Simulation summary

1. LaIrPd in Imma: DFT (r2SCAN) lattice constant a 5.437 Å, lattice constant b 5.473 Å, lattice constant c 7.797 Å, density 12.53 g/cm³, mean distance to the nearest neighbour 2.885 Å, shortest distance from La to its first shell of neighbours 3.199 Å
2. Cu2CdSiS4 in I-42m: DFT (r2SCAN) lattice constant a 5.457 Å, lattice constant c 10.25 Å, density 4.306 g/cm³, mean distance to the nearest neighbour 2.236 Å [experimental value: Cu2CdSiS4 (orthorhombic, Pmn21): density = 4.27 g/cm³ (X-ray density)]